Computed values

Compound & System & Method & Remark & ΔE$_r$ (each adsorbed species calculated separately) [eV] \\
\hline
the reaction RuO(chd)* → Ru(chd)* + O* on Ru(10-15) & chd: 1,3-cyclohexadiene & RPBE//rev-vdW-DF2 & this method puts whole depositions too far uphill & -0.65 \\
decomposition of surface-bound (CH3)2NNH2 to surface-bound CH3N(CH2)NH2 and hydrogen adatom on Mo(110) & - & RPBE//rev-vdW-DF2 & not checked against measurements & -0.56 \\